RPBE//r2SCAN+rVV10 predicts that the etch step *Hf + *OH + HI(g) → *Hf-I + H2O(g) (HI turning OH into H2O) on aminated monoclinic HfO2(001), with 3.8 bridging NH2 and 3.8 bridging OH per nm² (1.06 nm² cell) (remark: not checked against measurements; other bonds change too; the surface is metastable, as it has a lower form) has an energy change of reaction, separated reactants to products after desorption of 0.64 eV, a ΔE_rxn (separated reactants → adsorbed products, before desorption) of -0.61 eV and a product desorption energy of 1.25 eV.
optB88-vdW//r2SCAN+rVV10 gives the reaction SiH2(NEt2)2 → C8H21N2Si* + H* (by C-H scission; SiH2(NEt2)2 = bis(diethylamino)silane) at a full inhibitor layer of butanethiol (bound by BuSH → C4H9S* + ½ H2; 5.9 per nm²), less one molecule per cell, on Mo(110) (clean surface) (in-plane cell area 1.54 nm²) (remark: not checked against measurements) a reaction energy from the separated reactants to the adsorbed products of 0.03 eV.